[DFT (PBEsol)] ZrFe3Co2 (Imm2): density of states within about 0.4 eV of the Fermi energy = 1.091 states/eV per atom, spin polarization around the Fermi energy = -43.98 %, polycrystalline shear modulus in the Voigt-Reuss-Hill approximation = 81.38 GPa, Hill-averaged Young's modulus = 212.7 GPa, maximum phonon frequency at Γ (simulation cell) = 389.8 cm^-1, highest spin magnetic moment among all atomic sites = 2.815 μB
[DFT (r2SCAN)] CuCoTa10 (C2/m): density of states within about 0.4 eV of the Fermi energy = 0.684 states/eV per atom, spin polarization around the Fermi energy = 0.50 %, maximum phonon frequency at Γ (simulation cell) = 206.8 cm^-1, highest spin magnetic moment among all atomic sites = 1.464 μB, ΔH_mix relative to Ta5Cu (Cmmm) and Ta5Co (Cmmm) = -2.732 meV/atom
[DFT (r2SCAN)] Pd2SrBaGe6 (Amm2): density of states within about 0.4 eV of the Fermi energy = 0.332 states/eV per atom, polycrystalline shear modulus in the Voigt-Reuss-Hill approximation = 36.87 GPa, Hill-averaged Young's modulus = 95.45 GPa, maximum phonon frequency at Γ (simulation cell) = 215.9 cm^-1, ΔH_mix relative to BaPdGe3 (I4mm) and SrPdGe3 (I4mm) = 2.209 meV/atom, Poisson's ratio (Hill) = 0.294
[DFT (r2SCAN)] Al4W2Nb5Ti (I4mm), shear strain of +3.6% between the [110] and [001] directions: density of states within about 0.4 eV of the Fermi energy = 0.674 states/eV per atom, strain energy per atom = 4.626 meV/atom, shearing stress = 2.517 GPa